Simulation summary

Crystal	Symmetry	experiment	Functional	Remark	Volume dependence of the magnetic moment, ∂ln m/∂ln V	Bulk modulus (K) [GPa]
LaCo5Si3	Cmcm	-	DFT (r2SCAN)	-	2.36	144
Ti8VGe2	C2/m, no. 12	-	DFT (r2SCAN)	-	3.50	113
Y2Mn3FeGe4	P-4m2, no. 115	-	DFT (r2SCAN)	-	0.73	90.5
CrNiSb2	P-3m1	-	DFT (r2SCAN)	-	0.72	90.2
CePt2Si2	P4/nmm	-	DFT (r2SCAN)	-	1.26	151
Ni5Al	Cmmm, no. 65	-	DFT (r2SCAN)	-	1.38	205
alpha-Sm	R-3m	bulk modulus 36.3 GPa (polycrystal, 300 K)	DFT (r2SCAN)	4f moments left out	2.23	33.4
CrRh4Ir	Cmmm, no. 65	-	DFT (r2SCAN)	-	2.69	261
YScRuO6	P-31c, no. 163	-	DFT (r2SCAN)	-	0.06	146
TiCo5	Cmmm, no. 65	-	DFT (r2SCAN)	-	0.87	192
ZrCo4Pd	F-43m	-	DFT (r2SCAN)	-	0.76	187
Cr2Ru2N	R-3m, no. 166	-	DFT (r2SCAN)	-	4.06	231
EuPd2P2	I4/mmm, no. 139	-	DFT (r2SCAN)	-	0.03	120
Ti2Co3Zn2	R-3m, no. 166	-	DFT (r2SCAN)	-	4.93	125
Ti6FeSb2	P-62m, no. 189	-	DFT (r2SCAN)	-	4.00	121
Ti2TaAl	P4/mmm	-	DFT (r2SCAN)	-	7.24	122
Ba2IrGa	R3m	-	r2SCAN+rVV10	-	-3.18	17.8
CrRu3Ga2	P4/mmm, no. 123	-	DFT (r2SCAN)	-	3.41	225
VW2Te2Se4	P3m1, no. 156	-	r2SCAN+rVV10	-	0.66	32.4
VCrIrPt	Pmmm, no. 47	-	DFT (r2SCAN)	-	2.02	226
Y2ScMgC	P4/mmm, no. 123	-	DFT (r2SCAN)	-	2.06	74.0
TiMnRu2	P4/mmm, no. 123	-	DFT (r2SCAN)	-	0.80	217
V3Ni5	Cmmm, no. 65	-	DFT (r2SCAN)	-	5.82	208
FePt6In	P4/mmm, no. 123	-	DFT (r2SCAN)	-	0.26	232
Sc6Co16Si7	Fm-3m	-	DFT (r2SCAN)	-	2.69	162
Ti3Ir2Pt	Cmmm, no. 65	-	DFT (r2SCAN)	-	1.35	233
Ag3Ni3TeO8	C2/m, no. 12	-	r2SCAN+U	-	0.03	111
RbTiI3	P1	-	r2SCAN+U+rVV10	-	0.12	14.8
CuSc4N3	P63/mmc, no. 194	-	DFT (r2SCAN)	-	0.53	147
Sr2CrMoO6	P21/c, no. 14	-	r2SCAN+U	-	0.42	178
ZrTaMn4	R3m, no. 160	-	DFT (r2SCAN)	-	1.94	81.4
SrCuMnS3	P21/m, no. 11	-	DFT (r2SCAN)	-	0.43	60.0